Computed values

compound  symmetry  method  E_surf [J m-2]
(112) α-WB surface  I4₁/amd  r2SCAN  2.43